First-principles data

Compound  Symmetry  Case  Theory  Remark  Result
AsIrZr  P31m  Si_As (next to 3 Ir and 6 Zr), 1/9 substitution  MS-B86bl  doubtful: it includes the strain energy of another functional's geometry  substitution energy -0.58 eV
Mg4RhAu2Ag  R-3m  (11-20) surface, 6.8 Å film  DFT-PBEsol  -  surface energy 1.11 J/m2
CdHg4Te7Zn2  Imm2  Bi_Te (site 3 of 7), 1/14 substitution  DFT-PBEsol  -  substitution energy 1.35 eV
As4GaIn7Sb4  Pm  Te_As (site 4 of 4), 1/8 substitution  OFR2  -  calculated gap between filled and empty levels 0.000 eV
YPdSn  P31m  Ni substituting for Pd (next to 6 Sn and 3 Y), 1 in 9  r²SCAN+rVV10  -  substitution energy 0.71 eV
AlBr4  P-1  -  r²SCAN+D3(BJ)  -  lattice constant a 6.749 Å; lattice constant b 7.106 Å; lattice constant c 7.405 Å
O4SrW  C2/c  Rh_W, 1/4 substitution  MS-B86bl  doubtful: it includes the strain energy of another functional's geometry  substitution energy 8.26 eV
C4Cr2MoW  Pmm2  Mo_W^{0}, 32-atom cell, μ_i = μ_i(pure element)  DFT-r2SCAN  -  formation energy 0.00 eV
AgGaSr2  Amm2  -  r²SCAN+SOC  doubtful: it includes the strain energy of another functional's geometry  formation energy -0.34 eV/atom
Sc2Pt4AlSi3  P-4m2  -  DFT-r2SCAN  -  lattice constant a 3.929 Å; lattice constant c 10.60 Å
ScFeIrRh  F-43m  -  PET-OMat-S (machine-learned potential)  -  bulk modulus 173 GPa
AuInBi  P63mc  -  DFT-r2SCAN  -  elastic constant C33 67.23 GPa; elastic constant C44 3.73 GPa; Poisson's ratio (Hill average) 0.452; longitudinal speed of sound in a polycrystal 2.460 km/s; transverse speed of sound in a polycrystal 0.729 km/s; elastic Debye temperature 82.67 K
BiLaO6Sc2  Pmm2  F_i^{0}, 30-atom cell, μ_i = μ_i(pure element)  DFT-HSE06  -  formation energy -1.16 eV
Ag3BrI2  Imm2  -  DFT-PBEsol  -  electron effective mass 0.16 m_e
C3Hf2Zr2(001) slab  P-1  film thickness 16.8 Å  DFT-r2SCAN  -  work function 3.11 eV
Al6AsNSb4  C2  -  r²SCAN+D3(BJ)-ATM+SOC  -  calculated gap between filled and empty levels 0.113 eV
Au3Ga6Sr2  P31m  V_Ga^{0} (4-fold site), simulation box of 33 atoms  DFT-r2SCAN  -  density of states within about 0.4 eV of the Fermi level 0.410 states/eV per atom
Cd2EuSb2(10-11) slab  P-3m1  film thickness 10.7 Å  DFT-HSE06  -  magnetic moment 1.40 μB/atom
LaSc5Zn4(101) slab  P4/mmm  film thickness 13.1 Å  DFT-HSE06  -  calculated band gap 0.00 eV
PdSbZr(001) slab  Pnma  film thickness 15.8 Å  DFT (LDA)  -  work function 4.00 eV
CdCu6La4Sn8Zn  I-42m  -  MS2  -  volume 21.5 Å³/atom
Ba2CuN2  I4/mmm  -  DFT-r2SCAN  -  formation energy -0.46 eV/atom
HfZrAuAg  P4mm  -  PET-OMAD-S (machine-learned potential)  -  formation energy -0.37 eV/atom
Fe7Co2  P-3m1  (0001) surface, 21.8 Å film  r²SCAN+rVV10  -  magnetic moment 2.50 μB/atom